First-principles data

r2SCAN predicts that cerium disilicide (space group I4_1/amd) (remark: the magnetic order is undecided) has a largest site-resolved magnetic moment of 0.81 μB, a saturation magnetic polarisation J_s of 0.17 T, an absolute DOS spin polarization at E_F of 14 % and an energy gain of the FM state over the most stable alternative spin configuration of 2 meV per magnetic atom.
r2SCAN gives PdCoGe2 (space group Pmc2_1) a largest site-resolved magnetic moment of 0.66 μB, a saturation magnetic polarisation J_s of 0.00 T, an absolute DOS spin polarization at E_F of 0.00 % and an energy gain of the FM state over the most stable alternative spin configuration of -9 meV per magnetic atom.
r2SCAN+U predicts that W12CrY11O48 (space group P2/m) (remark: the magnetic order is undecided) has a largest site-resolved magnetic moment of 2.51 μB, a saturation magnetic polarisation J_s of 0.19 T and an energy gain of the FM state over the most stable alternative spin configuration of 0.0 meV per magnetic atom.
r2SCANh predicts that copper(II) selenate (space group P-1) has a largest site-resolved magnetic moment of 0.75 μB, a saturation magnetic polarisation J_s of 0.00 T and an energy gain of the FM state over the most stable alternative spin configuration of -13 meV per magnetic atom. In the lab, CuSeO4 (Pnma) shows an ordered moment of 0.9 μB (for Cu, 7.2 K).